{"formula": "Si substituting for Co at the coincidence interface of B20 CoSi(001) with N-terminated TiN(111)", "case": "one antisite atom per 1.15 nm², matched at 6:15 surface cells, rotated by 0°, TiN strained by 1.5% and -2.4%", "xc": "r²SCAN", "remark": "not checked against measurements; an idealized interface, with no sites tried inside the TiN; r2SCAN probably overstates its magnetism; may not be fully relaxed; the host has moments that may be an artifact; the interface was relaxed in a higher electronic state", "min E_seg vs. substitutional solute in bulk CoSi (E_seg < 0: segregation favored) [eV]": -2.70}